{"formula": "RbSCl3", "sg": "P-1", "xc": "r²SCAN+rVV10", "volume [Å³ per atom]": 29.2}